densified amorphous SiO2, reaction Si-O + HCl → Si-Cl + H-O of one molecule with one Si-O bond, at one 1.65 Å bond picked for a low transition state, with the attacked Si bonded to 4 O, and the leaving O to 2 Si at an angle of 116° to the bond by transition-state theory on r2SCAN+rVV10 (remark: not checked against measurements; the glass is a bond-switching model; may be several orders of magnitude too high; rough, as the saddle's unstable mode wasn't resolved; no tunnelling or back reaction) -> log10(k/s⁻¹) at 25 °C, with the molecule already next to the bond -9.0, log10(r/s⁻¹) for the per-bond rate r at 25 °C and an equilibrium gas pressure of 1 bar -9.4
tetragonal titanium monoaluminide [#123], diffusion of interstitial helium, in the slowest direction, within the (001) plane by r2SCAN+rVV10 + harmonic transition-state theory on rescaled r2SCAN geometries and vibrations (remark: not checked against measurements; run without spin, though r2SCAN would give the crystal moments; most of the impurity would be trapped at vacancies, so a measured diffusivity would be lower) -> base-10 logarithm of the diffusivity D (m²/s) at 100 °C -10.3, base-10 logarithm of the diffusivity D (m²/s) at 400 °C -8.6, base-10 logarithm of the diffusivity D (m²/s) at 800 °C -7.8, diffusion E_a (local Arrhenius slope, 400 °C) 0.28 eV, common logarithm of the diffusion frequency factor D₀ in m²/s at 400 °C -6.5
reaction Mo((CH₃)₃CN)2(N(CH₃)₂)2* → Mo((CH₃)₃CN)2(CH₃NCH₂)(N(CH₃)₂)* + H* on Mo(110) precovered with 9.1 CO per nm², 1.75 nm² cell by harmonic transition-state theory on rev-vdW-DF2 (remark: this method missed its lab check on clean surfaces' barriers; may be too fast, as any rise to the separated fragments isn't counted) -> log10 of the rate constant of the forward reaction in s⁻¹ at 200 °C 9.3, log10 of the rate constant of the forward reaction in s⁻¹ at 300 °C 10.1, log10 of the rate constant of the forward reaction in s⁻¹ at 400 °C 10.6
the gas-phase reaction [AlMe2(OMe)]2 → 2 AlMe2(OMe) by a collision-limit estimate on ωB97M(2)//PBE0-D3(BJ) (remark: not checked against measurements) -> log10 of an upper bound on the high-pressure rate constant in s⁻¹ at 200 °C -5.7, log10 of an upper bound on the high-pressure rate constant in s⁻¹ at 300 °C -1.1, log10 of an upper bound on the high-pressure rate constant in s⁻¹ at 400 °C 2.1
amorphous Si2N2O, reaction Si-O + H2S → Si-SH + H-O of one molecule with one Si-O bond, at one 1.63 Å bond picked for a low transition state, with the attacked Si bonded to 3 O and 1 N, and the leaving O to 2 Si at an angle of 122° to the bond, at the transition state by r2SCAN+rVV10 (remark: a learned potential made the glass; the attacked bond doesn't fully break) -> imaginary normal-mode frequency with the remainder of the glass matrix immobilized 1102 cm^-1, distance between the attacked Si and the leaving O 1.82 Å, distance between the attacked Si and the S of the molecule 2.31 Å, distance d(S–H) between the molecule's S and the H being transferred 1.60 Å, interatomic distance between the departing O and the migrating H 1.27 Å
aqueous conversion of [Ba(C4H4O6)(OH)(H2O)5]⁻ (distorted dodecahedral, singlet, ligand bound by 2 carboxyl O, protonated at alcohol O ×2) to [Ba(C4H4O6)(OH)(H2O)6]⁻ (tricapped trigonal prismatic, singlet, ligand bound by 2 alcohol OH, protonated at coordinated alcohol O ×2), balanced by liquid water; ligand, in any protonation state: L-tartrate by PBE0-D3(BJ)/SMD//B3LYP-D4 with no outer waters (remark: not checked against measurements) -> change in standard Gibbs free energy at 25 °C 24.5 kJ/mol
cubic osmium monosilicide [#221], free-standing [110] nanowire (d = 0.56 nm), 8 atoms per repeat, as Os4Si4 by r2SCAN meta-GGA (remark: magnetic here, unlike the bulk, perhaps spuriously) -> mean change in bond length after relaxation, relative to the as-cut structure -1.1 %, greatest width of the nanowire between atomic centres 4.1 Å
dissociation of adsorbed AlH(CH₃)₂ into adsorbed AlH(CH₃) and CH₃ on the Al/Co-terminated CoAl(110) surface bearing 3.3 CH₂CHCH₂ per nm², 0.91 nm² cell by harmonic transition-state theory on RPBE//rev-vdW-DF2 (remark: the saddle has no imaginary mode on a rigid slab; the barrier may be too low, as DFT didn't follow the whole path) -> log10 of the rate constant of the forward reaction in s⁻¹ at 200 °C -0.2, log10 of the rate constant of the forward reaction in s⁻¹ at 300 °C 2.0, log10 of the rate constant of the forward reaction in s⁻¹ at 400 °C 3.6, log10 k_b (s⁻¹ per site, unit coverages) at 300 °C -5.3, base-10 logarithm of the reaction probability per incident gas molecule at 300 °C, if not blocked by the layer -6.9